trigonal Bi6Te5Se (space group #156), -1% [1-100] uniaxial strain | LDA | energy relative to the unstrained structure 0.562 meV atom⁻¹ | longitudinal stress in uniaxial tension (+) or compression (−) -0.552 GPa
monoclinic Zn8S7Se (space group #6), uniaxial [010] strain of +3%, laterally clamped | PET-MAD-S 1.6+D3(BJ) (machine-learned potential) | energy relative to the unstrained structure 6.225 meV atom⁻¹ | longitudinal stress in uniaxial tension (+) or compression (−) 3.388 GPa
Ruddlesden–Popper Ir2Sr3O7 (space group #68), -1% [100] uniaxial strain | PBEsol | energy relative to the unstrained structure 0.455 meV atom⁻¹ | longitudinal stress in uniaxial tension (+) or compression (−) -1.108 GPa
rhombohedral BaTiO3 (space group R3m), -2.4% uniaxial strain along [1-100] | SevenNet-l3i5 (machine-learned potential) | energy relative to the unstrained structure 2.890 meV atom⁻¹ | longitudinal stress in uniaxial tension (+) or compression (−) -3.784 GPa